HSE06+D3(BJ) run on monoclinic HfTaSn2S8 [C2/m, #12], Al incorporated on the Sn sublattice, site fraction 1/4 finished: average DOS within approximately ±0.4 eV of the Fermi level = 0.197 states/eV per atom
LDA run on alpha′-Ag3In (remark: doubtful) finished: average DOS within approximately ±0.4 eV of the Fermi level = 0.328 states/eV per atom
r²SCAN+SOC run on Ti5Ge3 [P63/mcm], Lu substituting for Ti (15-fold site), 1 in 20 finished: average DOS within approximately ±0.4 eV of the Fermi level = 0.662 states/eV per atom
PBEsol run on SrMg2AuGa [I4mm], neutral Ga vacancy, 25-atom cell finished: average DOS within approximately ±0.4 eV of the Fermi level = 0.542 states/eV per atom
BEEF-vdW run on Ti3AlC [C2/m] finished: average DOS within approximately ±0.4 eV of the Fermi level = 0.710 states/eV per atom
LDA run on CrAu12Ag3 [P4/mmm], Cd substituting for Ag (site 2 of 2), 1 in 6 finished: average DOS within approximately ±0.4 eV of the Fermi level = 0.345 states/eV per atom, spin polarization P close to the Fermi level = 7.67 %, net spin magnetisation per cell = 8.36 Bohr magnetons, largest single-site spin moment (m_max) = 3.621 Bohr magnetons
BEEF-vdW run on monoclinic HfZrTiNi4As2P2 [Pm, #6] (remark: doubtful: the average over energy may be far from the value at the Fermi level itself, and can even change the other way) finished: average DOS within approximately ±0.4 eV of the Fermi level = 0.393 states/eV per atom
r2SCAN run on tetragonal LaAgGa6 [P4/mmm, #123], neutral La vacancy defect, supercell of 32 atoms finished: average DOS within approximately ±0.4 eV of the Fermi level = 0.295 states/eV per atom
r2SCAN run on VRuMo2O10 [P4], neutral Mo vacancy, 28-atom cell finished: average DOS within approximately ±0.4 eV of the Fermi level = 0.160 states/eV per atom, spin polarization P close to the Fermi level = 57.50 %, net spin magnetisation per cell = 1.997 Bohr magnetons, largest single-site spin moment (m_max) = 0.371 Bohr magnetons
r²SCAN+SOC run on hexagonal BaSi2 [P6/mmm, #191], Cu incorporated on the Si sublattice, site fraction 1/24 (remark: doubtful: the cells may differ in a second way, such as a distortion that only some of them made, so their differences needn't come from the stated change) finished: average DOS within approximately ±0.4 eV of the Fermi level = 0.437 states/eV per atom
LDA run on tetragonal Zr4CN3 [P4/mmm, #123], Ge incorporated on the C sublattice, site fraction 1/4 finished: average DOS within approximately ±0.4 eV of the Fermi level = 0.317 states/eV per atom
HSE06 run on LuLaO2 [R-3m], neutral O vacancy, 28-atom cell finished: average DOS within approximately ±0.4 eV of the Fermi level = 0.172 states/eV per atom